[rev-vdW-DF2] loss of one H atom from adsorbed NH3 to the Mo(110) surface, leaving NH2* and H*, at a (CH3)3CN precoverage of 2.9 per nm², 1.75 nm² cell (remark: this method missed its lab check on clean surfaces' barriers): activation barrier relative to the adsorbed reactant = 0.65 eV, activation barrier for the back reaction starting from separately adsorbed products = 1.66 eV
[HSE06-D3(BJ)//r2SCAN+rVV10] (10-14) facet of MnCl2, reaction Mn* + Cl* + Hhfac(g) → Mn(hfac)* + HCl(g) at a top Mn atom (originally bonded to 5 Cl), 1.58 nm² cell (remark: not checked against measurements): energy of reaction for ligand uptake = 0.44 eV
[PBEsol] wurtzite BeO with Mg on 25% of the cation sites, stress-free, one quasi-random Be36Mg12O48 cell, single domain (remark: not checked against measurements): d33 piezoelectric coefficient = 6.7 pm/V, d31 piezoelectric coefficient = -3.0 pm/V, d15 piezoelectric coefficient = -2.3 pm/V, d33,f (clamped film, along c) = 4.42 pm/V
[B3LYP-D4/C-PCM with no outer waters] aqueous [Ba(HPO4)(H2O)8], capped square antiprismatic, singlet, ligand bound by 1 phosphoryl O, protonated at phosphoryl O; ligand, in any protonation state: phosphate: highest harmonic vibrational frequency = 3848 1/cm
[r2SCAN with a full core hole] non-crystalline In–Ga–Zn oxide with [In]:[Ga]:[Zn] = 5:1:6, O atom (neighbours Zn at 1.95 Å (which has 4 O), Zn at 1.95 Å (4 O), In at 2.12 Å (5 O), Zn at 2.14 Å (5 O)), defect-free, quenched sample 4, 1 eV broadening, energy scale calibrated to ZnO's measured peak (remark: such values missed their lab check; a learned potential made the glass): leading-edge position of the O K-edge XAS at σ_abs = 0.25 Mb = 531.67 eV, spectral centroid E_c of the oxygen K-edge absorption in the range 528 to 548 eV = 538.86 eV, O K-edge NEXAFS peak position (1st of 2) = 534.5 eV, O K-edge absorption peak energy (2nd of 2 peaks) = 543.4 eV
[r2SCAN on r2SCAN+rVV10 geometries] Ir(111), with a quarter layer of O in fcc hollows (2×2), surface O atom (bonded to Ir, and to C of the adsorbate; 0.7 Å above the adsorbate-free surface's top heavy atom) beside intact adsorbed acetylacetone (enol), coverage 0.98 per nm² (remark: a bond of the surface opens): ground-state Bader charge of O = -1.06 e, Bader charge on O in the core-hole state, including the charge of the hole = -0.69 e
[r2SCAN] amorphous InGaZnO4 of low density (5.24 g/cm³), Ga atom (bonded to 4 O; 3.49 Å from the defect) at an O vacancy holding one H (charge -1; as H on metal; the missing O was bonded to 2 Ga and 1 Zn; nearest metals Ga at 1.8 Å, Ga at 1.9 Å, Zn at 2.4 Å, Zn at 3.1 Å and Zn at 3.3 Å) (remark: not checked against measurements; a learned potential made the glass; metals trap two of the electrons, and in HSE06 such forms are almost never as stable as charge +1; without the cell's charged background, about 0.2 eV higher per unit of positive charge; with the core hole its sign may differ): initial-state Ga 1s binding energy relative to the average for gallium in the defect-free film = 0.48 eV, initial-state ΔBE(Ga 1s) vs. the same atom without the defect = 0.09 eV
[ωB97X-D3(BJ)] gaseous GaMe(NMe2)2, name: bis(dimethylamido)(methyl)gallium: Hirshfeld charge of the gallium atom = 0.53 e, Hirshfeld charge of the methyl ligand = -0.14 e, q_Hirshfeld per NMe2 ligand = -0.19 e